1. GeBiInTe4, Pb substituting for Bi in a sheet, under +1% of biaxial strain in its plane, 1 in 4: LDA (remark: doubtful: the moment doesn't fit the electron count, so bands are partly filled on this k-mesh) net spin magnetic moment per cell 0.531 μB, maximum local spin moment 0.030 μB
2. ScCu2AlO4 (space group P2/m), V_Sc[0], periodic cell with 32 atoms: PBE (remark: doubtful) net spin magnetic moment per cell 0.052 μB, maximum local spin moment 0.014 μB
3. CsCl-type CsI (space group Pm-3m), neutral Cs interstitial, 32-atom cell: PBE+D3(BJ) (remark: doubtful: the moment doesn't fit the electron count, so bands are partly filled on this k-mesh) net spin magnetic moment per cell 0.750 μB, maximum local spin moment 0.198 μB
4. MgCd2Zn3O6 (space group Cm), neutral Cd vacancy (site 2 of 2), 36-atom cell: AM05+U net spin magnetic moment per cell 2 μB, maximum local spin moment 0.288 μB
5. CdSn2O3 (space group C2/m), N_O (next to 1 Cd and 3 Sn), 1 out of 18: r²SCAN+rVV10 net spin magnetic moment per cell 1 μB, maximum local spin moment 0.118 μB
6. Sc2AsPO8 (space group I-4m2), V_Sc[0] (site 1 of 2), periodic cell with 36 atoms: BLYP net spin magnetic moment per cell 2.998 μB, maximum local spin moment 0.394 μB
7. ordered Ge0.875Si0.125 (space group P3m1), V_Si[0], periodic cell with 32 atoms: PBEsol (remark: doubtful) net spin magnetic moment per cell 0.201 μB, maximum local spin moment 0.011 μB
8. In4Al2As3Sb3 (space group P3m1), V_In[0] (site 3 of 4), periodic cell with 36 atoms: MS2 (remark: doubtful) net spin magnetic moment per cell 0.358 μB, maximum local spin moment 0.072 μB
9. KCrS2 (space group R-3m), neutral S interstitial, 28-atom cell: SCAN net spin magnetic moment per cell 21 μB, maximum local spin moment 3.032 μB
10. α-NaAlO2 (space group R-3m), V_Na[0], periodic cell with 52 atoms: PBE (remark: doubtful: the moment doesn't fit the electron count, so bands are partly filled on this k-mesh) net spin magnetic moment per cell 0.522 μB, maximum local spin moment 0.029 μB
11. Pb2ZrTiO6 (space group I4mm), N_O (site 1 of 3), 8.33% N substitution: PBE net spin magnetic moment per cell 1 μB, maximum local spin moment 0.495 μB
12. ScAlO3 (space group R32), F_O (next to 2 Al), 8.33% F substitution: PBE net spin magnetic moment per cell 1 μB, maximum local spin moment 0.373 μB
13. ordered In1.5Al0.5S3 (space group R3), Sn_In (site 1 of 3), 1 out of 9: PBEsol (remark: doubtful) net spin magnetic moment per cell 0.249 μB, maximum local spin moment 0.058 μB
14. anhydrite (CaSO4), Y_Ca, 16.7% Y substitution: PBE net spin magnetic moment per cell 0.926 μB, maximum local spin moment 0.545 μB
15. GaAl2N3 (space group Cm), V_N[0] (site 5 of 6), periodic cell with 36 atoms: PBE (remark: doubtful: the moment doesn't fit the electron count, so bands are partly filled on this k-mesh) net spin magnetic moment per cell 0.697 μB, maximum local spin moment 0.073 μB
16. MgSe2O5 (space group Pbcn), In substituting for Se, 1 in 8: PBEsol net spin magnetic moment per cell 0.999 μB, maximum local spin moment 0.225 μB